Computed values

LiNbSe3 (C2/m, No. 12) | PET-MAD-S 1.6 (machine-learned potential) | V/N 22.7 A^3/atom
CuZn5O6 (P3m1, No. 156) | DFT (PBE) | formation enthalpy -1.23 eV per atom
Li2NbBiO6 (R3, No. 146) | DFT (PBEsol) | ε(0) 20.3
InBC (P63/mmc, No. 194) | SCAN | theoretical band gap 0.00 eV
anatase titania (I41/amd, No. 141), ε_biax = -3% in the (100) plane | DFT (PBEsol) | CBM effective mass 0.54 m_0 [experiment: unstrained TiO2 (anatase, I41/amd): electron mass = 1 m_e (approximate)]
HgPbO3 (R32), -1% biaxial strain in the (0001) plane | PET-OMAD-S (machine-learned potential) | total energy per atom referenced to zero strain 1.591 meV per atom | ⟨σ_∥⟩ (tension positive) -1.741 GPa
HfZr2Ti2N5 (R3m), +1.5% biaxial strain in the (0001) plane | DFT (PBEsol) | lattice parameter along the a axis 3.166 Å | lattice constant c 37.74 Å | ρ_calc 8.008 g cm⁻³ | average nearest-neighbor distance 2.205 Å | shortest N–X distance (X in the first shell) 2.148 Å | maximum first-shell bond length around nitrogen 2.292 Å
Cs2InBiCl6 (P4/mmm), +3% shear strain between [110] and [001] | DFT (PBEsol) | total energy per atom referenced to zero strain 0.225 meV per atom | shear stress component 0.095 GPa